{"compound": "Nb₃Al", "space_group": "Pm3̄n", "method": "RPBE on rescaled r2SCAN geometries", "remark": "not checked against measurements", "ballistic conductance per cross-sectional area of the bulk crystal for [110] transport at 300 K [×10¹⁵ S/m²]": 0.989}
{"compound": "OsAl", "space_group": "Pm3̄m", "method": "r2SCAN", "remark": "not checked against measurements", "ballistic conductance per cross-sectional area of the bulk crystal for [12̄1] transport at 300 K [×10¹⁵ S/m²]": 1.36}
{"compound": "Al3Hf", "space_group": "I4/mmm", "system": "D022 structure", "method": "PBEsol + non-self-consistent spin-orbit coupling on rescaled r2SCAN geometries", "remark": "not checked against measurements", "ballistic conductance per cross-sectional area of the bulk crystal for [11̄1̄] transport at 300 K [×10¹⁵ S/m²]": 0.480}